Simulation summary

BaCaScTiO6 [F-43m] by SevenNet-l3i5 (machine-learned potential) (remark: without LO-TO splitting) → top optical phonon 763 cm-1
SbSO [I4/mmm] by MS2 → density of states within about 0.2 eV of the Fermi level 0.075 states/eV per atom
Na2BaSrB2O6 [Cm, no. 8], (100) biaxial strain, ε = +2% by HSE06 → theoretical band gap 5.3 eV
C10H18Br2N4O2Sn [P-1, no. 2] by HSE12 → theoretical band gap 5.3 eV